First-principles data

Formula; System; Functional; Remark; Participation of the named motion in the band [%]
β-Si3N4(0001) with 6.0 NH2 and 6.0 NH per nm²; "band of the symmetric Si-Cl stretch of Cl bonded to Si (mixed with the skeletal bend at Si bonded to C, two Cl and N; one mode per cell) at the reacting site after the step N-H* + Si(nPr)Cl3 → N-Si(nPr)Cl2* + HCl, 1.5 nm² cell"; r²SCAN+rVV10; "the product may have lower forms; less sure, as it couples to atoms that were held"; 43
clean (2 × 1) Si(001) surface; "band of the umbrella of SiH3 bonded to Si (mixed with the wag of SiH2 bonded to C and Si; one mode per cell) at the reacting site after the step Si2H6(g) → Si2H5* + H* (at the two atoms of one dimer (bare Si and bare C)), slab model with a cell area of 2.4 nm²"; r²SCAN+rVV10; the product may have lower forms; 57
amorphous SiO₂ with a surface OH density of 4.1 nm⁻²; "band of the rock of CH3 bonded to N (the 3rd highest in wavenumber of 4 such; one mode per cell) at the reacting site before the step O-H* + O-SiMe2(NMe2)* → (O)2SiMe2* + HNMe2 (earlier: SiMe2(NMe2)2 binds at O-H and loses NMe2 as HNMe2), slab model with a cell area of 1.5 nm²"; r²SCAN+rVV10; one small patch, and a learned potential made the glass; 78
clean (111) surface of copper; "band of the bend of NH bonded to C and two Cu (the highest in wavenumber of 4 such; one mode per cell) at the reacting site after the step aniline → NHPh* + H* (aniline dissociates at a bond to H), slab model with a cell area of 0.9 nm²"; r²SCAN+rVV10; the product may have lower forms; 60
(110)-oriented germanium with hydrogen surface termination outside the reaction site; "band of the rock of AsH2 bonded to Ge (mixed with the wag of AsH2 bonded to Ge; one mode per cell) at the reacting site after the step AsH3(g) → AsH2* + H* (at two bonded surface atoms (bare Ge and bare Ge)), slab model with a cell area of 1.4 nm²"; r²SCAN+rVV10; the product may have lower forms; 79
(1̄11) facet of monoclinic HfO₂ hydroxylated to 2.3 terminal and 2.3 bridging OH sites per nm²; band of the bend of OH bonded to Hf (one mode per cell) at the reacting site before the step O-H* + WF6 → O-WF5* + HF, slab model with a cell area of 1.3 nm²; r²SCAN+rVV10; -; 78
AlN(0001) with a full mixed monolayer on the first-layer Al atoms (75% NH₂, 25% NH₃); band of the rock of NH3 bonded to Al (6 modes per cell), slab model with a cell area of 1.0 nm²; r²SCAN+rVV10; the slab has an unscreened polarization field; 75